Calculated properties

r2SCAN+rVV10 run on bare Ru(0001) surface, reaction Hf(OtBu)4 → C16H35HfO4* + H* (by C-H scission; Hf(OtBu)4 = tetrakis(tert-butoxo)hafnium) at a full inhibitor layer of bis(dimethylamino)dimethylsilane (bound by SiMe2(NMe2)2 → SiC6H17N2* + ½ H2; 1.9 per nm²), less one molecule per cell,, lateral cell area: 1.57 nm² (remark: not checked against measurements) finished: transition-state energy (relative to the separated reactants) = -0.63 eV, activation barrier (from the adsorbed state) = 0.80 eV, shift of the transition-state energy by the inhibitor (inhibited less uninhibited surface, each at its best site) = 1.68 eV, reaction energy (from the separated reactants to the adsorbed products) = -1.44 eV
rev-vdW-DF2//r2SCAN+rVV10 run on bare W(110), reaction [C5H7O2]* + Mo(NtBu)2(NMe2)2 → NMe2* + [C5H7O2]Mo(NtBu)2(NMe2)* (Mo(NtBu)2(NMe2)2 = bis(tert-butylimido)bis(dimethylamido)molybdenum) at a full inhibitor layer of acetylacetone (enol) (bound by Hacac → C5H7O2* + ½ H2; 2.7 per nm²), less one molecule per cell,, 1.48 nm² cell (remark: not checked against measurements; from a constrained structure, not a true saddle) finished: transition-state energy (relative to the separated reactants) = 1.73 eV, activation barrier (from the adsorbed state) = 1.92 eV
r2SCAN on r2SCAN+rVV10 geometries run on SiN:H (amorphous, H content 20 at.%, model Si44N62H26), reaction Si-H + NH3 → Si-NH2 + H2 of one molecule with one Si-H bond, one typical 1.48 Å bond, first coordination shell of the target Si: 1 × H at 1.48 Å and 3 × N at 1.73, 1.74, 1.81 Å, leaving H 1-fold coordinated by Si (remark: barely checked against measurements; the glass is a bond-switching model; probably about 0.2 eV too low, to judge by coupled cluster on molecules; includes a lasting rearrangement of the glass) finished: transition-state energy (relative to the free gas and the empty glass) = 2.08 eV
optB88-vdW//r2SCAN+rVV10 run on amorphous Al2O3 surface with an OH density of 7.2 nm⁻², reaction Mo(C6H6)2 → Mo(C6H6)* + C6H6 at a full inhibitor layer of bis(dimethylamino)dimethylsilane (bound by SiMe2(NMe2)2 + H* → SiC4H12N* + C2H7N; 1.8 per nm²), less one molecule per cell,, lateral cell area: 1.11 nm² (remark: not checked against measurements; a structure isn't fully relaxed; from a constrained structure, not a true saddle; one patch of a glass that a learned potential made; the slab has a lower form; the true top may be higher) finished: transition-state energy (relative to the separated reactants) = -0.22 eV, shift of the transition-state energy by the inhibitor (inhibited less uninhibited surface, each at its best site) = -0.84 eV